DFT results

Compound  Symmetry  System  Method  Remark  VBM depth below vacuum [eV]
PbF4  I4/mmm  atomically thin sheet, 2-layer slab  PBE+D3  -  10.63
ordered W0.5Mo0.5O3  Pmn21  atomically thin sheet, layer count 1  r²SCAN+rVV10  doubtful  8.53
Ga3AsSb2  I-4m2  (100) surface, 8.4 Å film  PBE+D4  -  4.52
Al2NP  P3m1  (11-20) surface, 7.0 Å film  r2SCAN  -  5.54
GeS  -  sheet  r2SCAN  -  5.18
zircon-type HfSiO4  -  (110) surface plane, 7.0 Å thick layer  HSE06@PBE  -  9.13
4H-Ge  P63/mmc  (0001) surface, 6.6 Å film, hydrogen-capped  PBE  -  4.62
ordered Sn0.25Si0.25Ge0.5  P3m1  (11-20) surface plane, 6.2 Å film with H-terminated surfaces  PBEsol  -  4.99
AlGaO3  R3c  (11-20) surface plane, 7.4 Å thick layer  HSE06@PBE  -  8.39
MgCdZnO3  P3m1  (11-20) surface, 10.1 Å film  vdW-DF-C09  -  5.42
Mg3Hg2S4Se  R3m  (11-20) surface plane, 4.1 Å thick layer  HSE06  -  6.38
ordered Mg0.5Cd0.5Te  P3m1  (11-20) surface plane, 9.2 Å thick layer  PBE+D4  -  5.63